Simulation summary

crystal; symmetry; functional; density of states at the Fermi level [per eV per atom]
Mo2Ni9Zn; No. 123; r2SCAN; 0.96
YNi11Si; No. 12; r2SCAN; 1.04